Simulation summary

Calculations on a (11-20) slab of wurtzite LiCl (13.7 Å slab) with PBE+D3(BJ) yield an ionisation energy of 7.7 eV.

With PBE+D3(BJ), we obtain for a (11-20) slab of Al3NP2 in P3m1 (7.2 Å slab) an ionisation energy of 5.7 eV.

With PBE+D3(BJ), we obtain for a two-dimensional structure of ordered InSe0.5S0.5 in P63mc (2-layer-thick film) (remark: doubtful) an ionisation energy of 6.0 eV.

Calculations on the (110) surface of Ge in I4/mmm (12.2 Å film, hydrogen-capped) with AM05 yield an ionisation energy of 4.2 eV.

With HSE06 hybrid DFT, we obtain for a two-dimensional structure of ordered SnS0.5Se0.5 (remark: doubtful: the step to a band edge, which was taken from another method's bands, may not hold here) an ionisation energy of 4.5 eV.

With HSE06@PBE, we obtain for a two-dimensional structure of ordered Sn0.5Ge0.5S in Pmc21 (2-layer-thick film) (remark: doubtful) an ionisation energy of 5.2 eV.

Calculations on a two-dimensional structure of ordered Sb2S1.5Se1.5 in P2/m (3-layer-thick film) with r2SCAN+D3(BJ) yield an ionisation energy of 5.4 eV.

Calculations on the (11-20) surface of wurtzite InN in P63mc (5.3 Å film) with GGA-PBEsol yield an ionisation energy of 5.3 eV.

With GGA-PBE, we obtain for a (11-20) slab of ordered Cd0.6Hg0.4S0.8Se0.2 in R3m (6.4 Å slab) an ionisation energy of 5.7 eV.

With PW91, we obtain for a (10-10) slab of Tl2As2TiS6 in P-3 (11.4 Å slab) an ionisation energy of 4.9 eV.

With DFT-LDA, we obtain for a two-dimensional structure of GeSb2Te4 in R3m (1-layer) (remark: doubtful) an ionisation energy of 5.4 eV.

Calculations on the (010) surface of FeTi2P2Cl2 in Cm (8.2 Å film) with r2SCAN meta-GGA (remark: doubtful) yield an ionisation energy of 4.5 eV.

Calculations on a sheet of Hf2Pt2SeS7 with HSE06 hybrid DFT (remark: doubtful) yield an ionisation energy of 6.6 eV.

With r2SCAN meta-GGA, we obtain for a (100) thin film of KAlF4 (thickness: approx. 7 Å, indexing: ordered cell, substitution: Cl for outermost F) an ionisation energy of 8.1 eV.

Calculations on a two-dimensional structure of MgAl2H8 in P-3m1 (3-layer-thick film) with PBE+D3(BJ) yield an ionisation energy of 7.7 eV.

Calculations on a Sb-on-Te substitution (SbTe) in a sheet of WTe2 (+1% in-plane biaxial strain, 12.5% Sb doping) with HSE06 hybrid DFT (remark: doubtful) yield an ionisation energy of 4.9 eV.

With HSE06@PBE, we obtain for a (110) slab of zinc-blende Si0.5Ge0.5 (3.9-Å-thick slab passivated with hydrogen) an ionisation energy of 5.4 eV.

Calculations on a (010) slab of CsGeBr2Cl in Cm (12.0 Å slab) with rSCAN yield an ionisation energy of 6.1 eV.

With GGA-PBE, we obtain for a (001) slab of antipolar orthorhombic HfO2 (5.0 Å slab) an ionisation energy of 7.4 eV.

With GGA-PBEsol, we obtain for the (11-20) surface of CdHgSTe in R3m (8.7 Å film) an ionisation energy of 5.4 eV.

With HSE06 hybrid DFT, we obtain for a (010) slab of ordered Mg0.4Cd0.2Hg0.4S0.4Te0.6 in Cm (4.4 Å slab) an ionisation energy of 6.2 eV.

With GGA-PBE, we obtain for a sheet of WMoS4 in C2/m (3 layers) an ionisation energy of 5.2 eV.

Calculations on a (0001) slab of lonsdaleite-type Sn (7.6-Å-thick slab passivated with hydrogen) with revPBE+D3(BJ) yield an ionisation energy of 4.4 eV.

With HSE06@PBE, we obtain for a (110) thin film of MgO (t ≈ 12 Å, outermost Mg atoms replaced with Zn) an ionisation energy of 7.1 eV.